Within r²SCAN+rVV10, C$_{24}$H$_{14}$F$_{12}$N$_4$O$_8$Rh$_2$ (P$\bar{1}$, No. 2) is found to have a per-atom electron population of the occupied Rh(4d) states of 7.6, an occupied Rh 4d band centre relative to the VBM of -1.88 eV, a per-atom electron population of the occupied C(2p) states of 2.3, an occupied C 2p band centre relative to the VBM of -5.56 eV, a per-atom electron population of the occupied O(2p) states of 4.6 and an occupied O 2p band centre relative to the VBM of -5.32 eV. nickel palladium fluoride (NiPdF$_6$) (Fm$\bar{3}$m, No. 225) was studied in r²SCAN+U, where its per-atom electron population of the occupied Ni(3d) states equals 8.1, its occupied Ni 3d band centre relative to the VBM equals -2.00 eV, its per-atom electron population of the occupied Pd(4d) states equals 7.5, its occupied Pd 4d band centre relative to the VBM equals -3.33 eV, its per-atom electron population of the occupied F(2p) states equals 5.6 and its occupied F 2p band centre relative to the VBM equals -2.67 eV. Within r2SCAN meta-GGA, intermetallic Sc$_6$CoCu (I4/mmm, No. 139) is found to have a per-atom electron population of the occupied Sc(3d) states of 1.9, a centroid of the occupied Sc 3d PDOS (E$_F$ = 0) of -1.22 eV, a per-atom electron population of the occupied Co(3d) states of 7.9, a centroid of the occupied Co 3d PDOS (E$_F$ = 0) of -2.02 eV, a per-atom electron population of the occupied Cu(3d) states of 9.7 and a centroid of the occupied Cu 3d PDOS (E$_F$ = 0) of -3.49 eV. calcium aluminum germanide (Ca$_3$Al$_2$Ge$_2$) (C2/m, No. 12) was studied in r2SCAN meta-GGA, where its per-atom electron population of the occupied Al(3p) states equals 2.7, its centroid of the occupied Al 3p PDOS (E$_F$ = 0) equals -2.46 eV, its per-atom electron population of the occupied Ge(4s) states equals 1.6, its centroid of the occupied Ge 4s PDOS (E$_F$ = 0) equals -8.24 eV, its per-atom electron population of the occupied Ge(4p) states equals 3.6 and its centroid of the occupied Ge 4p PDOS (E$_F$ = 0) equals -2.08 eV. Within r²SCAN+rVV10, lanthanum diantimonide (LaSb$_2$) (Cmce, No. 64) is found to have a per-atom electron population of the occupied La(5d) states of 2.2, a centroid of the occupied La 5d PDOS (E$_F$ = 0) of -2.24 eV, a per-atom electron population of the occupied La(4f) states of 0.2, a centroid of the occupied La 4f PDOS (E$_F$ = 0) of -1.19 eV, a per-atom electron population of the occupied Sb(5s) states of 1.6 and a centroid of the occupied Sb 5s PDOS (E$_F$ = 0) of -8.83 eV. C$_{10}$H$_{16}$BrCuN$_4$S$_2$ (C2/c, No. 15) was studied in r²SCAN+rVV10, where its per-atom electron population of the occupied C(2p) states equals 2.8, its occupied C 2p band centre relative to the VBM equals -6.42 eV, its per-atom electron population of the occupied S(3p) states equals 4.5, its occupied S 3p band centre relative to the VBM equals -2.81 eV, its per-atom electron population of the occupied Br(4p) states equals 5.7 and its occupied Br 4p band centre relative to the VBM equals -2.06 eV. C2 K1 O6 Pb1 (C2/c, No. 15) was studied in r2SCAN meta-GGA, where its per-atom electron population of the occupied K(3p) states equals 6.0, its centroid of the occupied K 3p PDOS (E$_F$ = 0) equals -12.00 eV, its per-atom electron population of the occupied Pb(6s) states equals 1.6, its centroid of the occupied Pb 6s PDOS (E$_F$ = 0) equals -6.05 eV, its per-atom electron population of the occupied Pb(6p) states equals 0.9 and its centroid of the occupied Pb 6p PDOS (E$_F$ = 0) equals -5.51 eV. palladium rhodium antimonide (Pd$_2$RhSb) (P4/mmm, No. 123) was studied in r2SCAN meta-GGA, where its per-atom electron population of the occupied Sb(5p) states equals 3.0 and its centroid of the occupied Sb 5p PDOS (E$_F$ = 0) equals -5.16 eV. Within r2SCAN meta-GGA, strontium lanthanum copper germanide (SrLaCuGe$_3$) (Fmmm, No. 69) is found to have a per-atom electron population of the occupied La(5d) states of 2.2, a centroid of the occupied La 5d PDOS (E$_F$ = 0) of -2.34 eV, a per-atom electron population of the occupied La(4f) states of 0.2, a centroid of the occupied La 4f PDOS (E$_F$ = 0) of -1.82 eV, a per-atom electron population of the occupied Cu(3d) states of 9.7 and a centroid of the occupied Cu 3d PDOS (E$_F$ = 0) of -3.53 eV. cobalt indium tin oxide (Co$_2$InSnO$_6$) (R3, No. 146) was studied in r²SCAN+U, where its per-atom electron population of the occupied Sn(5s) states equals 0.7, its occupied Sn 5s band centre relative to the VBM equals -6.64 eV, its per-atom electron population of the occupied Sn(5p) states equals 0.9, its occupied Sn 5p band centre relative to the VBM equals -4.37 eV, its per-atom electron population of the occupied O(2p) states equals 5.0 and its occupied O 2p band centre relative to the VBM equals -3.00 eV. Within r2SCAN meta-GGA, Ac2O2(CN2) (P-3m1) is found to have a per-atom electron population of the occupied O(2p) states of 4.7, an occupied O 2p band centre relative to the VBM of -1.43 eV, a per-atom electron population of the occupied N(2p) states of 3.8 and an occupied N 2p band centre relative to the VBM of -2.65 eV. calcium bismuth oxide (Ca$_4$Bi$_2$O$_9$) (P2$_1$/c, No. 14) was studied in r2SCAN meta-GGA, where its per-atom electron population of the occupied Bi(6s) states equals 1.0, its occupied Bi 6s band centre relative to the VBM equals -8.29 eV, its per-atom electron population of the occupied Bi(6p) states equals 1.1, its occupied Bi 6p band centre relative to the VBM equals -3.52 eV, its per-atom electron population of the occupied O(2p) states equals 5.1 and its occupied O 2p band centre relative to the VBM equals -1.43 eV. C$_{18}$H$_{16}$O$_2$ (P2$_1$/c, No. 14) was studied in r²SCAN+rVV10, where its per-atom electron population of the occupied C(2p) states equals 2.8, its occupied C 2p band centre relative to the VBM equals -5.03 eV, its per-atom electron population of the occupied H(1s) states equals 0.7, its occupied H 1s band centre relative to the VBM equals -5.67 eV, its per-atom electron population of the occupied O(2p) states equals 4.6 and its occupied O 2p band centre relative to the VBM equals -4.03 eV. Within r2SCAN meta-GGA, LaPtGeO (P4/nmm) is found to have a per-atom electron population of the occupied La(5d) states of 1.4, a centroid of the occupied La 5d PDOS (E$_F$ = 0) of -4.30 eV, a per-atom electron population of the occupied La(4f) states of 0.2, a centroid of the occupied La 4f PDOS (E$_F$ = 0) of -3.51 eV, a per-atom electron population of the occupied Pt(5d) states of 9.0 and a centroid of the occupied Pt 5d PDOS (E$_F$ = 0) of -3.98 eV. calcium platinum phosphide (CaPt$_3$P) (P4mm, No. 99) was studied in r2SCAN meta-GGA, where its per-atom electron population of the occupied Pt(5d) states equals 9.0, its centroid of the occupied Pt 5d PDOS (E$_F$ = 0) equals -3.80 eV, its per-atom electron population of the occupied P(3p) states equals 3.6 and its centroid of the occupied P 3p PDOS (E$_F$ = 0) equals -5.83 eV. C$_5$H$_5$F$_3$N$_2$O$_3$ (P2$_1$/c, No. 14) was studied in r²SCAN+rVV10, where its per-atom electron population of the occupied C(2p) states equals 2.0, its occupied C 2p band centre relative to the VBM equals -6.06 eV, its per-atom electron population of the occupied H(1s) states equals 0.5, its occupied H 1s band centre relative to the VBM equals -6.92 eV, its per-atom electron population of the occupied O(2p) states equals 4.8 and its occupied O 2p band centre relative to the VBM equals -3.08 eV. Within r2SCAN meta-GGA, tetragonal TmNi2B2C (I4/mmm) is found to have a per-atom electron population of the occupied Tm(5d) states of 2.0, a centroid of the occupied Tm 5d PDOS (E$_F$ = 0) of -4.31 eV, a per-atom electron population of the occupied Ni(3d) states of 8.7, a centroid of the occupied Ni 3d PDOS (E$_F$ = 0) of -2.68 eV, a per-atom electron population of the occupied B(2p) states of 2.6 and a centroid of the occupied B 2p PDOS (E$_F$ = 0) of -5.04 eV. Within r²SCAN+U, CuRuF6 (P-1) is found to have a per-atom electron population of the occupied Cu(3d) states of 9.1, an occupied Cu 3d band centre relative to the VBM of -4.24 eV, a per-atom electron population of the occupied Ru(4d) states of 5.5, an occupied Ru 4d band centre relative to the VBM of -3.94 eV, a per-atom electron population of the occupied F(2p) states of 5.6 and an occupied F 2p band centre relative to the VBM of -4.89 eV. Ba1 Ca2 Ge3 O9 (P$\bar{1}$, No. 2) was studied in r2SCAN meta-GGA, where its per-atom electron population of the occupied Ba(5p) states equals 5.9, its occupied Ba 5p band centre relative to the VBM equals -10.31 eV, its per-atom electron population of the occupied Ge(4s) states equals 0.5, its occupied Ge 4s band centre relative to the VBM equals -6.85 eV, its per-atom electron population of the occupied Ge(4p) states equals 1.0 and its occupied Ge 4p band centre relative to the VBM equals -3.76 eV. Within r2SCAN meta-GGA, intermetallic BaLaAl$_4$ (F$\bar{4}$3m, No. 216) is found to have a per-atom electron population of the occupied Al(3p) states of 2.2 and a centroid of the occupied Al 3p PDOS (E$_F$ = 0) of -2.62 eV. Within r2SCAN meta-GGA, yttrium rhodium germanide (Y$_5$Rh$_4$Ge$_{10}$) (P4/mbm, No. 127) is found to have a per-atom electron population of the occupied Y(4d) states of 2.1, a centroid of the occupied Y 4d PDOS (E$_F$ = 0) of -2.74 eV, a per-atom electron population of the occupied Rh(4d) states of 8.4, a centroid of the occupied Rh 4d PDOS (E$_F$ = 0) of -3.03 eV, a per-atom electron population of the occupied Ge(4s) states of 1.4 and a centroid of the occupied Ge 4s PDOS (E$_F$ = 0) of -8.81 eV. intermetallic HoCuPb (P6$_3$/mmc, No. 194) was studied in r2SCAN meta-GGA, where its per-atom electron population of the occupied Pb(6p) states equals 3.3 and its centroid of the occupied Pb 6p PDOS (E$_F$ = 0) equals -2.67 eV. Within r2SCAN meta-GGA, intermetallic Ta$_3$Ru$_5$ (Pbam, No. 55) is found to have a per-atom electron population of the occupied Ta(5d) states of 3.7, a centroid of the occupied Ta 5d PDOS (E$_F$ = 0) of -3.30 eV, a per-atom electron population of the occupied Ru(4d) states of 7.3 and a centroid of the occupied Ru 4d PDOS (E$_F$ = 0) of -2.92 eV. La2Ir4GaAs3 (P-4m2) was studied in r2SCAN meta-GGA, where its per-atom electron population of the occupied Ga(4s) states equals 1.2, its centroid of the occupied Ga 4s PDOS (E$_F$ = 0) equals -7.13 eV, its per-atom electron population of the occupied Ga(4p) states equals 2.0, its centroid of the occupied Ga 4p PDOS (E$_F$ = 0) equals -3.63 eV, its per-atom electron population of the occupied As(4s) states equals 1.5 and its centroid of the occupied As 4s PDOS (E$_F$ = 0) equals -12.41 eV.